Calculated properties

Compound & Case & Method & Remark & Result \\
\hline
clean (101) surface of TiO$_2$ (anatase, I4_1/amd) & etch step F2(g) → F (on 1 O) + F (on 1 Ti) (F2 breaking its F-F bond), cell area 1.16 nm² & r2SCAN+rVV10 & charges from the smooth valence density & sum of the Bader charges of the atoms from the gas phase at the TS -0.09 e; overall Bader (AIM) charge on the atoms of gas-phase origin with the products adsorbed on the surface -0.76 e \\
fluorinated rutile SnO$_2$(110) with 4.7 terminal and 4.7 bridging F per nm² & etch step *SnF2 + HCl(g) → *SnF2-Cl + H (on 1 O) (HCl splitting its H-Cl bond), initial-state d(Sn–O) = 2.02, 2.02, 2.03, 2.03 Å, d(Sn–F) = 2.08, 2.08 Å, 1.29 nm² surface cell & r2SCAN+rVV10 & sensitive to the slab's thickness; charges from the smooth valence density & sum of the Bader charges of the atoms from the gas phase at the TS 0.13 e; overall Bader (AIM) charge on the atoms of gas-phase origin with the products adsorbed on the surface 0.23 e \\
AlN(0001) with ¾ ML of F (1 ML = one per top Al) & etch step *AlF + HF(g) → *AlF-F + H (on 1 N) (HF splitting its H-F bond), at a site with one Al that starts bonded to F at 1.67, N at 1.91, N at 1.93 and N at 1.93 Å, 1.00 nm² cell & r2SCAN+rVV10 & the polar slab has an unscreened field; charges from the smooth valence density & overall Bader (AIM) charge on the atoms of gas-phase origin with the products adsorbed on the surface -0.45 e \\
alpha-Al$_2$O$_3$ (0001) after chlorination, with 5.1 singly coordinated Cl and 5.1 bridging OH per nm² & etch step *AlCl + HF(g) → *AlCl-F + H (on 1 O) (HF splitting its H-F bond), cell area 1.37 nm² & r2SCAN+rVV10 & charges from the smooth valence density & overall Bader (AIM) charge on the atoms of gas-phase origin with the products adsorbed on the surface -0.14 e \\